Calculated properties

Compound & Symmetry & Case & Theory & Remark & Result \\
\hline
orthorhombic CaPd$_{3}$Au$_{2}$ & Cmmm, no. 65 & - & optB86b-vdW & - & density of states within about 0.4 eV of the Fermi level 0.571 states/eV per atom \\
Co4SnGe7 & P-43m & - & LDA & - & density of states within about 0.4 eV of the Fermi level 0.518 states/eV per atom; energy of mixing from CoSn2 and CoGe2 in the Fm-3m structure 23.56 meV/atom \\
monoclinic Sc$_{3}$HfZr$_{2}$Ni$_{6}$ & C2/m, no. 12 & -1% (001) biaxial strain & PBEsol & - & density of states within about 0.4 eV of the Fermi level 0.879 states/eV per atom; energy relative to the unstrained cell 1.686 meV/atom; mean in-plane stress, positive in tension -1.732 GPa \\
Be2Pb2PAs3 & C2 & - & PBEsol & - & density of states within about 0.4 eV of the Fermi level 0.095 states/eV per atom \\
Ta2NbN3 & P-62c & - & HSE03+SOC & - & density of states within about 0.4 eV of the Fermi level 0.094 states/eV per atom \\
monoclinic Sc$_{6}$NiRu$_{2}$Ir$_{3}$ & C2/m, no. 12 & under uniaxial strain of +3% in the [010] direction & vdW-DF2 & - & density of states within about 0.4 eV of the Fermi level 0.423 states/eV per atom; energy relative to the unstrained cell 8.450 meV/atom; uniaxial stress, positive in tension 4.941 GPa \\
tetragonal Ca$_{3}$MgRh$_{4}$N$_{4}$ & I4/mmm, no. 139 & - & PBEsol & - & density of states within about 0.4 eV of the Fermi level 0.478 states/eV per atom; highest zone-centre vibration of the computed cell 819.5 cm⁻¹; energy of mixing from CaRhN and MgRhN in the P4/mmm structure 36.57 meV/atom \\
Sc6Zn2HgAl3 & Cmmm & - & LDA & - & density of states within about 0.4 eV of the Fermi level 0.682 states/eV per atom \\
tetragonal WNbSi$_{4}$ & P4/nmm, no. 129 & - & r2SCAN-L & - & density of states within about 0.4 eV of the Fermi level 0.235 states/eV per atom \\
V2Cr3 & I4/mmm & - & HISS & - & density of states within about 0.4 eV of the Fermi level 0.537 states/eV per atom \\
monoclinic InGa$_{2}$N$_{2}$Sb & Cm, no. 8 & - & r2SCAN+rVV10+SOC & doubtful & density of states within about 0.4 eV of the Fermi level 0.155 states/eV per atom \\
orthorhombic V$_{6}$Mo$_{3}$Al$_{2}$Zn & Immm, no. 71 & - & r2SCAN & - & density of states within about 0.4 eV of the Fermi level 0.981 states/eV per atom; shear modulus (Hill average) 46.04 GPa; Young's modulus (Hill average) 128.0 GPa; highest zone-centre vibration of the computed cell 372.9 cm⁻¹; energy of mixing from V2MoAl and V2MoZn in the Fm-3m structure -1.228 meV/atom; Poisson's ratio (Hill average) 0.390 \\